DFT results

Calculations on beta-Mo2N (-0.75% [100] uniaxial strain) with MACE-MPA-0 (machine-learned potential) yield a strain energy of 1.033 meV per atom and an axial stress under uniaxial loading (tensile positive) of -3.629 GPa.
With PBE, we obtain for L12 Pd3Au (biaxial ε∥ = -2%, (110) plane) (remark: doubtful) a mean magnitude of the group velocity on the Fermi surface of 2.552 10⁵ m/s.
Calculations on orthorhombic PdNi7 (Pmmm, #47) (biaxial ε∥ = +0.75%, (001) plane) with PBE yield a unit-cell edge length a of 2.578 angstrom, a lattice parameter b of 3.542 angstrom, a lattice constant c of 10.17 angstrom, a theoretical density of 9.254 g/cm3, a mean nearest-neighbour distance of 2.465 angstrom and a distance from nickel to the closest atom in its first coordination shell of 2.446 angstrom.
With SevenNet-0 (machine-learned potential), we obtain for hexagonal NdAuPb (P6_3/mmc, #194) a heat of formation of -0.59 eV atom⁻¹.
Calculations on tetragonal ordered Hf0.25Ti0.75O2 (P-4m2, #115) (biaxial ε∥ = +1%, (100) plane) with GFN1-xTB (tight binding) yield a strain energy of -1.152 meV per atom and a direction-averaged in-plane stress σip (positive for tension) of -0.749 GPa.
Calculations on Au4OS (P-43m) with MACE-MPA-0 (machine-learned potential) (remark: without LO-TO splitting) yield a highest Γ-point phonon frequency of 387 1/cm.
With SevenNet-0+D3(BJ) (machine-learned potential), we obtain for cubic perovskite LaInO3 a relative energy E_rel (reference: R-3c structure) of 272.7 meV per atom.
With r2SCAN, we obtain for cubic Cu2O (Pn-3m, #224) (biaxial ε∥ = +2.4%, (001) plane) a hole effective mass (harmonic mean over directions) of 0.526 m0, a strain energy of 2.477 meV per atom and a direction-averaged in-plane stress σip (positive for tension) of 1.021 GPa. As measured, unstrained Cu2O (Pn-3m) has a hole mass of 0.58 m_e (cyclotron resonance).
Calculations on Sr2TiSnO6 (I4/m) with PBEsol yield a heat of formation of -2.81 eV atom⁻¹.
Calculations on Nb2WMoS8 (Pmm2) (+2% uniaxial strain along [100]) with PBE+D3(BJ) yield a distance from sulfur to the furthest atom in its first coordination sphere of 2.461 angstrom and a mean strain normal to the load axis of -0.352 %.
With rev-vdW-DF2, we obtain for Sn2Si4C3Ge3 (P3m1) (at 2 GPa) a unit-cell edge length a of 3.118 angstrom, a lattice constant c of 23.15 angstrom, a theoretical density of 5.144 g/cm3, a mean nearest-neighbour distance of 2.172 angstrom, a distance from carbon to the closest atom in its first coordination shell of 1.863 angstrom and a distance from carbon to the furthest atom in its first coordination sphere of 1.915 angstrom.
Calculations on orthorhombic GaAlTe3 (Imma, #74) with PBE (remark: doubtful: it includes the strain energy of another functional's geometry) yield a heat of formation of -0.14 eV atom⁻¹.